compound & case & theory & remark & core-level In 3d binding-energy shift (relative to its element's mean in the defect-free film) [eV] \\
\hline
InGaZnO$_{4}$ with an amorphous structure & In atom (with a share of the trapped electrons; neighbours O at 2.20, 2.26, 2.30 and 2.33 Å; nearest metal Zn at 2.67 Å; 1.78 Å from the defect) at an O vacancy holding one H (charge -1; as H on metal; the missing O was bonded to 1 In, 1 Ga and 1 Zn; nearest metals In at 1.8 Å, Zn at 1.9 Å, Ga at 2.1 Å, In at 2.7 Å and In at 3.5 Å) & r2SCAN ΔSCF & not checked against measurements; a learned potential made the glass; it may ionize in a larger cell; metals trap two of the electrons, and in HSE06 such forms are almost never as stable as charge +1; without the cell's charged background, about 0.2 eV higher per unit of positive charge & -0.32 \\